| formula | case | functional | remark | result |
|---|---|---|---|---|
| reaction Mo((CH3)3CN)2(N(CH3)2)2* → Mo((CH3)3CN)2(N(CH3)2)* + N(CH3)2* on Mo(110) precovered with 4.6 NH per nm² | 1.75 nm² cell | RPBE//rev-vdW-DF2 | the reactant is unbound in this method, so this means little | activation barrier from the adsorbed reactant 0.30 eV |
| C₂H₄* dissociation to CH₂CH* + H* at the (0001) surface of ruthenium | - | RPBE//rev-vdW-DF2 | - | activation barrier from the adsorbed reactant 0.30 eV; energy of the transition state relative to the gas-phase reactant -0.23 eV |
| reaction Ir(EtCp)(chd)* → Ir(cyclo[C(CHCH3)CHCHCHCH])(chd)* + H* on Ir(111) precovered with 5.0 O per nm² | 1.61 nm² cell, chd: 1,3-cyclohexadiene | rev-vdW-DF2 | this method missed its lab check on clean surfaces' barriers; an adsorbed state may be short-lived | activation barrier from the adsorbed reactant 0.65 eV |
| the reaction Ta(NH3)I2* → Ta(NH3)I* + I* on N-terminated ε-TaN(10-11) | - | optB88-vdW//rev-vdW-DF2 | the same calculation in rev-vdW-DF2 missed its lab check | activation barrier from the adsorbed reactant 0.01 eV |
| CH₂NC* dissociation into CHNC* + H* on ScSi(010) (Sc/Si termination, c < a < b setting) | - | optB88-vdW//rev-vdW-DF2 | the same calculation in rev-vdW-DF2 missed its lab check | activation barrier from the adsorbed reactant 1.13 eV |
| the reaction Al(N(CH3)2)2* → Al(N(CH3)2)* + N(CH3)2* on Al/Ir-terminated IrAl(110) | - | RPBE//rev-vdW-DF2 | - | activation barrier from the adsorbed reactant 0.82 eV |
| splitting of surface-bound HCl into adsorbed chlorine and hydrogen atoms on Si-terminated tetragonal MoSi₂(112) | - | r²SCAN+rVV10//rev-vdW-DF2 | the same calculation in rev-vdW-DF2 missed its lab check | activation barrier from the adsorbed reactant 0.24 eV; energy of the transition state relative to the gas-phase reactant -0.05 eV |
| MoON* dissociation to MoN* and O* on the Mo/N termination of β-Mo₂N(001) | - | r²SCAN+rVV10//rev-vdW-DF2 | the same calculation in rev-vdW-DF2 missed its lab check | activation barrier from the adsorbed reactant 1.22 eV |